Calculations on Sc4SiSb in No. 11 with r²SCAN yield a dNN(Sc–Si) of 2.70 Å and a dNN(Sc–Sb) of 2.89 Å.